Formula, System, Functional, Remark, Result
reduced-density amorphous InGaZnO4 (ρ = 4.75 g cm⁻³), "O atom (bonded to 2 Ga and 1 Zn at 1.83 to 1.99 Å) (the higher in coupling of 2 such), quenched structure 4, no defects", HSE06 on r2SCAN geometries, such values missed their lab check; a learned potential made the glass, quadrupole coupling C_Q of ¹⁷O 5.34 MHz
amorphous In-Ga-Zn oxide (In:Ga:Zn = 2:3:1), "O atom (bonded to 1 In and 2 Ga at 1.79 to 2.14 Å), defect-free, quenched sample 2", r2SCAN meta-GGA, such values missed their lab check; a learned potential made the glass, quadrupole coupling C_Q of ¹⁷O 5.55 MHz; field-gradient asymmetry η 0.05
amorphous ternary oxide containing indium and zinc in a mole ratio of 1 to 1, "O atom (bonded to 3 In and 1 Zn; 3.36 Å from the defect) at an O vacancy holding one H (charge +1; as H on metal; the missing O was bonded to 4 In; nearest metals In at 2.1 Å, In at 2.2 Å, In at 2.2 Å, In at 2.4 Å and Zn at 3.5 Å)", HSE06 on r2SCAN geometries, such values missed their lab check; a learned potential made the glass, quadrupole coupling C_Q of ¹⁷O -4.08 MHz
amorphous In-Ga-Zn oxide (In:Ga:Zn = 2:1:2), "O atom (bonded to 2 In and 1 Ga; to 2 In, 1 Ga and 1 Zn without the defect; 2.80 Å from the defect) at an O vacancy holding two H (charge 0; as two H on metals; the missing O was bonded to 3 In and 1 Ga; nearest metals Ga at 1.9 Å, In at 2.3 Å, In at 2.6 Å, In at 2.6 Å and Ga at 3.3 Å)", r2SCAN meta-GGA, such values missed their lab check; a learned potential made the glass, quadrupole coupling C_Q of ¹⁷O 3.42 MHz; field-gradient asymmetry η 0.24
amorphous In-Ga-Zn oxide (In:Ga:Zn = 5:1:6), "O atom (bonded to 1 Ga and 2 Zn at 1.83 to 1.98 Å), defect-free, quenched sample 1", LAK on r2SCAN geometries, such values missed their lab check; a learned potential made the glass, quadrupole coupling C_Q of ¹⁷O -3.94 MHz
amorphous 1:3:2 indium-gallium-zinc oxide, "O atom (neighbours Ga at 1.85 Å (which has 4 O), In at 2.14 Å (4 O), Zn at 2.14 Å (4 O), Zn at 2.16 Å (5 O); 2.4 Å from the defect) at an O vacancy (charge +2; the missing O was bonded to 1 In, 1 Ga and 2 Zn; nearest metals In at 2.4 Å, Zn at 2.5 Å, Zn at 2.8 Å, Ga at 3.0 Å and Ga at 3.3 Å)", HSE06 on r2SCAN geometries, such values missed their lab check; a learned potential made the glass, quadrupole coupling C_Q of ¹⁷O 3.11 MHz; field-gradient asymmetry η 0.41
amorphous 4:1:1 indium-gallium-zinc oxide, "O atom (bonded to 2 In and 1 Ga; 2.28 Å from the defect) at an O vacancy (charge +2; the missing O was bonded to 2 In, 1 Ga and 1 Zn; nearest metals Ga at 2.3 Å, In at 2.3 Å, In at 2.5 Å, Zn at 2.7 Å and In at 3.6 Å)", HSE06 on r2SCAN geometries, such values missed their lab check; a learned potential made the glass; includes a lasting rearrangement of the glass, quadrupole coupling C_Q of ¹⁷O 6.77 MHz
amorphous In-Ga-Zn oxide (In:Ga:Zn = 1:1:2), "O atom (bonded to 1 In, 1 Ga and 2 Zn; 3.80 Å from the defect) at an O vacancy holding one H (charge -1; as H on metal; the missing O was bonded to 1 Ga and 2 Zn; nearest metals Zn at 1.6 Å, Zn at 1.9 Å, Ga at 2.0 Å, Zn at 2.9 Å and Ga at 3.3 Å)", r2SCAN meta-GGA, "such values missed their lab check; a learned potential made the glass; it may ionize in a larger cell; metals trap two of the electrons, and in HSE06 such forms are almost never as stable as charge +1", quadrupole coupling C_Q of ¹⁷O 3.73 MHz; field-gradient asymmetry η 0.42
amorphous ternary oxide containing indium and gallium in a mole ratio of 1 to 1, "O atom (bonded to 2 In and 1 Ga; 3.91 Å from the defect) at an O vacancy holding two H (charge 0; as two H on metals; the missing O was bonded to 1 In and 2 Ga; nearest metals Ga at 1.9 Å, Ga at 2.0 Å, In at 2.2 Å, In at 3.2 Å and Ga at 3.2 Å)", HSE06 on r2SCAN geometries, such values missed their lab check; a learned potential made the glass, quadrupole coupling C_Q of ¹⁷O 5.30 MHz
amorphous 1:2:1 indium-gallium-zinc oxide, "O atom (bonded to 1 In and 2 Ga; 2.65 Å from the defect) at interstitial H (charge +1; as a hydroxyl; nearest metals Ga at 2.5 Å, In at 2.7 Å, Zn at 2.7 Å, In at 2.9 Å and Ga at 2.9 Å)", r2SCAN meta-GGA, such values missed their lab check; a learned potential made the glass, quadrupole coupling C_Q of ¹⁷O 4.84 MHz; field-gradient asymmetry η 0.24
amorphous 2:1:1 indium-gallium-zinc oxide, "O atom (bonded to 1 In, 2 Ga and 1 Zn at 1.85 to 2.24 Å), quenched structure 2, no defects", LAK on r2SCAN geometries, such values missed their lab check; a learned potential made the glass, quadrupole coupling C_Q of ¹⁷O 2.61 MHz
Ga2O3 in the amorphous state, "O atom (bonded to 3 Ga; 2.88 Å from the defect) at an O vacancy holding one H (charge -1; as H on metal; the missing O was bonded to 3 Ga; nearest metals Ga at 1.3 Å, Ga at 1.8 Å, Ga at 2.5 Å, Ga at 3.0 Å and Ga at 3.1 Å)", r2SCAN meta-GGA, "such values missed their lab check; a learned potential made the glass; metals trap two of the electrons, and in HSE06 such forms are almost never as stable as charge +1", quadrupole coupling C_Q of ¹⁷O 5.48 MHz; field-gradient asymmetry η 0.33
amorphous 3:1:1 indium-gallium-zinc oxide, "O atom (bonded to 3 In and 1 Zn; 3.48 Å from the defect) at interstitial H (charge -1; as H on metal; nearest metals In at 1.8 Å, Ga at 1.8 Å, In at 3.1 Å, Ga at 3.1 Å and In at 3.4 Å)", HSE06 on r2SCAN geometries, such values missed their lab check; a learned potential made the glass; usually not the lowest form at this charge, quadrupole coupling C_Q of ¹⁷O -2.33 MHz
amorphous 4:2:3 indium-gallium-zinc oxide, "O atom (bonded to 2 In and 2 Zn at 1.92 to 2.17 Å), quenched structure 2, no defects", HSE06 on r2SCAN geometries, such values missed their lab check; a learned potential made the glass, quadrupole coupling C_Q of ¹⁷O 0.76 MHz
amorphous In-Ga oxide (In:Ga = 1:2), "O atom (bonded to 3 Ga at 1.83 to 1.99 Å), defect-free, quenched sample 2", r2SCAN with semicore states, such values missed their lab check; a learned potential made the glass, quadrupole coupling C_Q of ¹⁷O 5.35 MHz
amorphous In-Zn oxide (In:Zn = 5:1), "O atom (bonded to 2 In and 1 Zn at 1.93 to 2.13 Å), defect-free, quenched sample 1", LAK on r2SCAN geometries, such values missed their lab check; a learned potential made the glass, quadrupole coupling C_Q of ¹⁷O 4.51 MHz
amorphous ternary oxide containing gallium and zinc in a mole ratio of 1 to 5, "O atom (bonded to 1 Ga and 2 Zn; 2.80 Å from the defect) at interstitial H (charge -1; as H on metal; nearest metals Zn at 1.7 Å, Zn at 1.8 Å, Zn at 2.6 Å, Zn at 3.3 Å and Zn at 3.3 Å)", LAK on r2SCAN geometries, such values missed their lab check; a learned potential made the glass; usually not the lowest form at this charge, quadrupole coupling C_Q of ¹⁷O 3.87 MHz
amorphous ternary oxide containing indium and gallium in a mole ratio of 2 to 1, "O atom (bonded to 2 In and 1 Ga; 2.77 Å from the defect) at interstitial H (charge -1; as H on metal; nearest metals In at 1.8 Å, In at 2.2 Å, Ga at 2.3 Å, In at 2.6 Å and Ga at 3.5 Å)", HSE06 on r2SCAN geometries, "such values missed their lab check; a learned potential made the glass; usually not the lowest form at this charge; the sign means little, as η is near 1", quadrupole coupling C_Q of ¹⁷O -3.51 MHz
amorphous 1:3:6 indium-gallium-zinc oxide, "O atom (bonded to 1 In, 1 Ga and 1 Zn; 3.53 Å from the defect) at an O vacancy holding one H (charge +1; as H on metal; the missing O was bonded to 1 In, 1 Ga and 1 Zn; nearest metals Ga at 2.0 Å, Zn at 2.3 Å, In at 2.7 Å, Zn at 3.3 Å and Zn at 3.5 Å)", LAK on r2SCAN geometries, such values missed their lab check; a learned potential made the glass; includes a lasting rearrangement of the glass, quadrupole coupling C_Q of ¹⁷O 4.81 MHz
amorphous ternary oxide containing indium and gallium in a mole ratio of 3 to 1, "O atom (bonded to 3 In and 1 Ga; 2.80 Å from the defect) at an O vacancy holding two H (charge +2; as one H on metal and a hydroxyl; the missing O was bonded to 1 In and 2 Ga; nearest metals In at 1.8 Å, Ga at 1.8 Å, Ga at 2.7 Å, Ga at 2.9 Å and Ga at 3.5 Å)", r2SCAN meta-GGA, such values missed their lab check; a learned potential made the glass, quadrupole coupling C_Q of ¹⁷O 3.36 MHz; field-gradient asymmetry η 0.20
amorphous ternary oxide containing gallium and zinc in a mole ratio of 5 to 1, "O atom (bonded to 3 Ga and 1 Zn at 1.87 to 2.14 Å), quenched structure 1, no defects", HSE06 on r2SCAN geometries, such values missed their lab check; a learned potential made the glass, quadrupole coupling C_Q of ¹⁷O 1.91 MHz
amorphous 3:2:1 indium-gallium-zinc oxide, "O atom (bonded to 2 In and 1 Zn; 2.77 Å from the defect) at an O vacancy holding one H (charge -1; as H on metal; the missing O was bonded to 3 In and 1 Ga; nearest metals Ga at 2.0 Å, In at 2.3 Å, In at 2.3 Å, In at 2.8 Å and Zn at 3.5 Å)", r2SCAN meta-GGA, "such values missed their lab check; a learned potential made the glass; it may ionize in a larger cell; metals trap two of the electrons, and in HSE06 such forms are almost never as stable as charge +1; includes a lasting rearrangement of the glass", quadrupole coupling C_Q of ¹⁷O 5.34 MHz; field-gradient asymmetry η 0.34
amorphous ternary oxide containing indium and zinc in a mole ratio of 2 to 1, "O atom (bonded to 3 In and 1 Zn; 3.20 Å from the defect) at interstitial H (charge -1; as a hydroxyl; nearest metals Zn at 2.2 Å, In at 2.6 Å, Zn at 2.9 Å, In at 3.1 Å and In at 3.1 Å)", r2SCAN meta-GGA, "such values missed their lab check; a learned potential made the glass; the structure isn't a minimum in HSE06; it may ionize in a larger cell; metals trap two of the electrons, and in HSE06 such forms are almost never as stable as charge +1; includes a lasting rearrangement of the glass", quadrupole coupling C_Q of ¹⁷O -2.76 MHz; field-gradient asymmetry η 0.87
amorphous ternary oxide containing indium and gallium in a mole ratio of 1 to 5, "O atom (of a hydroxyl; neighbours Ga at 1.90 Å (which has 4 O), Ga at 1.93 Å (5 O); H at 0.997 Å; 1.0 Å from the defect) at an O vacancy holding two H (charge +2; as one H on metal and a hydroxyl; the missing O was bonded to 1 In and 3 Ga; nearest metals Ga at 1.9 Å, Ga at 2.2 Å, Ga at 2.3 Å, In at 2.5 Å and Ga at 3.6 Å)", HSE06 on r2SCAN geometries, such values missed their lab check; a learned potential made the glass, quadrupole coupling C_Q of ¹⁷O 7.05 MHz; field-gradient asymmetry η 0.47
In2O3 in the amorphous state, "O atom (bonded to 4 In; 3.69 Å from the defect) at interstitial H (charge +1; as a hydroxyl; nearest metals In at 2.5 Å, In at 2.5 Å, In at 2.7 Å, In at 2.8 Å and In at 2.9 Å)", r2SCAN meta-GGA, such values missed their lab check; a learned potential made the glass, quadrupole coupling C_Q of ¹⁷O 1.40 MHz; field-gradient asymmetry η 0.63
amorphous 5:1:3 indium-gallium-zinc oxide, "O atom (bonded to 2 In and 1 Ga; 2.64 Å from the defect) at an O vacancy holding two H (charge 0; as two H on metals; the missing O was bonded to 2 In and 1 Zn; nearest metals In at 2.1 Å, In at 2.1 Å, Zn at 2.2 Å, In at 3.2 Å and Zn at 3.2 Å)", HSE06 on r2SCAN geometries, such values missed their lab check; a learned potential made the glass, quadrupole coupling C_Q of ¹⁷O 5.53 MHz
amorphous ternary oxide containing indium and zinc in a mole ratio of 1 to 3, "O atom (bonded to 2 In and 2 Zn; 2.75 Å from the defect) at an O vacancy (charge +2; the missing O was bonded to 2 In and 1 Zn; nearest metals In at 2.3 Å, Zn at 2.3 Å, In at 2.7 Å, Zn at 2.8 Å and Zn at 2.9 Å)", r2SCAN meta-GGA, such values missed their lab check; a learned potential made the glass, quadrupole coupling C_Q of ¹⁷O -1.89 MHz; field-gradient asymmetry η 0.50
amorphous 3:1:2 indium-gallium-zinc oxide, "O atom (bonded to 1 In and 2 Zn; 2.72 Å from the defect) at interstitial H (charge -1; as H on metal; nearest metals Zn at 1.7 Å, In at 1.9 Å, Ga at 2.4 Å, Zn at 3.2 Å and In at 3.3 Å)", LAK on r2SCAN geometries, such values missed their lab check; a learned potential made the glass; usually not the lowest form at this charge, quadrupole coupling C_Q of ¹⁷O 4.37 MHz